According to PBEsol+DMFT, a film with its surfaces parallel to the (001) planes of CrHfP (thickness ~8 Å, Nb replacing the outermost Hf atoms) has a largest long-lived d-shell local moment in the paramagnetic state of 0.883 μB, a largest instantaneous d-shell moment m_inst of 2.266 μB and a quasiparticle mass enhancement of 1.511.